We ran DFT-PBEsol on Tb<sub>4</sub>PtGa<sub>12</sub> (Im-3m, No. 229) and found that its PBEsol orientation-averaged coefficient of linear thermal expansion α at room temperature in the full quasiharmonic approximation is 16.0 ×10⁻⁶ K⁻¹ and its absolute ratio of negative- to positive-Grüneisen mode contributions to thermal expansion at room temperature (PBEsol) is 0.00 %.

When CoB (Pnma, No. 62) is calculated with DFT-PBEsol, the PBEsol orientation-averaged coefficient of linear thermal expansion α at room temperature in the full quasiharmonic approximation is 7.5 ×10⁻⁶ K⁻¹ and the absolute ratio of negative- to positive-Grüneisen mode contributions to thermal expansion at room temperature (PBEsol) is 0.00 %.

When Ba4Mo6O19 (I23) is calculated with DFT-PBEsol, the PBEsol orientation-averaged coefficient of linear thermal expansion α at room temperature in the full quasiharmonic approximation is 5.3 ×10⁻⁶ K⁻¹ and the absolute ratio of negative- to positive-Grüneisen mode contributions to thermal expansion at room temperature (PBEsol) is 4 %.

We ran DFT-PBEsol on zircon-type YAsO<sub>4</sub> and found that its PBEsol orientation-averaged coefficient of linear thermal expansion α at room temperature in the full quasiharmonic approximation is 3.9 ×10⁻⁶ K⁻¹ and its absolute ratio of negative- to positive-Grüneisen mode contributions to thermal expansion at room temperature (PBEsol) is 21 %.

When CuBe<sub>2</sub>AlO<sub>4</sub> (P-3m1, No. 164) is calculated with DFT-PBEsol, the PBEsol orientation-averaged coefficient of linear thermal expansion α at room temperature in the full quasiharmonic approximation is 6.2 ×10⁻⁶ K⁻¹ and the absolute ratio of negative- to positive-Grüneisen mode contributions to thermal expansion at room temperature (PBEsol) is 0.00 %.

We ran DFT-PBEsol on YCoC (P4<sub>2</sub>/mmc, No. 131) and found that its PBEsol orientation-averaged coefficient of linear thermal expansion α at room temperature in the full quasiharmonic approximation is 4.7 ×10⁻⁶ K⁻¹, its absolute ratio of negative- to positive-Grüneisen mode contributions to thermal expansion at room temperature (PBEsol) is 21 %, its min. CLTE over all directions (PBEsol, T = 300 K) is -0.5 ×10⁻⁶ K⁻¹ and its largest principal CTE at room temperature from PBEsol is 14.7 ×10⁻⁶ K⁻¹.

We ran DFT-PBEsol on TbReCo (Imma, No. 74) and found that its PBEsol orientation-averaged coefficient of linear thermal expansion α at room temperature in the full quasiharmonic approximation is 7.1 ×10⁻⁶ K⁻¹ and its absolute ratio of negative- to positive-Grüneisen mode contributions to thermal expansion at room temperature (PBEsol) is 0.00 %.

We ran DFT-PBEsol on ScHfCo<sub>4</sub> (F-43m, No. 216) and found that its PBEsol orientation-averaged coefficient of linear thermal expansion α at room temperature in the full quasiharmonic approximation is 9.6 ×10⁻⁶ K⁻¹ and its absolute ratio of negative- to positive-Grüneisen mode contributions to thermal expansion at room temperature (PBEsol) is 0.00 %.

When LaCuO<sub>2</sub> (P6<sub>3</sub>/mmc, No. 194) is calculated with DFT-PBEsol, the PBEsol orientation-averaged coefficient of linear thermal expansion α at room temperature in the full quasiharmonic approximation is 3.1 ×10⁻⁶ K⁻¹ and the absolute ratio of negative- to positive-Grüneisen mode contributions to thermal expansion at room temperature (PBEsol) is 51 %.

When CoO2 (Pnnm) is calculated with DFT-PBEsol, the PBEsol orientation-averaged coefficient of linear thermal expansion α at room temperature in the full quasiharmonic approximation is 6.9 ×10⁻⁶ K⁻¹ and the absolute ratio of negative- to positive-Grüneisen mode contributions to thermal expansion at room temperature (PBEsol) is 0.00 %.